First-principles data

Rb2MgWO2(PO4)2 in P1, no. 1
functional: r2SCAN
ρ: 4.29 g/cm^3
energy relative to competing phases: 6 meV/atom
cohesive energy (E_coh): 5.46 eV per atom

ThGe2 in Cmmm
functional: r2SCAN+rVV10
formation energy per atom: -0.7 eV per atom

GaPSe4 in P-42c
functional: optB86b-vdW
V/N: 28 Å³ per atom

Fe2(CH4N2S)2(NO)4(S2O3) in P-1, (010) surface
functional: r2SCAN
remark: on (010), next to Fe
dissociative adsorption barrier of gas-phase H2 (r2SCAN): 1.543 eV
r²SCAN transition state energy for dissociative chemisorption of H2: 1.54 eV

Ti3GaN (130) in Cmcm, no. 63
functional: RPBE
E_ads of OH (RPBE): -1.83 eV
Cl adsorption energy (RPBE): -2.38 eV
ΔE(*Cl) − ΔE(*OH) (GGA-RPBE): -0.554 eV

Zr3In2Al in P4/mmm
functional: r2SCAN
V/N: 21 Å³ per atom

La11Au12GaBi16 in P2, no. 3
functional: HSEsol
formation energy per atom: -0.9 eV per atom

Lu7FeW8O32 in P1
functional: r2SCAN+U
ρ: 9.57 g/cm^3
energy relative to competing phases: 23 meV/atom

Fe3GaAl2 in P6_3/mmc, no. 194
functional: r2SCAN
bulk modulus K: 115 GPa

UFeGa5 in P4/mmm, no. 123
functional: r2SCAN
formation energy per atom: -0.3 eV per atom

V2FeSi (100) in Ama2, no. 40
functional: r2SCAN
surface energy γ: 2.5 J/m²

PrNi5B2 (103) in Immm, no. 71
functional: RPBE
remark: on (103), next to Ni
dissociative adsorption barrier of gas-phase CH4 (RPBE): 0.982 eV
RPBE transition-state energy for CH4 dissociation: 0.98 eV